Calculated properties

formula; symmetry; functional; result
tetragonal ordered Ba0.25Sr0.75S; P4/mmm, tetragonal; PBEsol; bulk modulus B0 51 GPa
orthorhombic Fe-Pd-Cu-Pt compound Fe2Pd4CuPt; Cmmm, orthorhombic; HSE06; lowest optical-branch frequency at the BZ center (negative for an imaginary mode) 48.56 cm^-1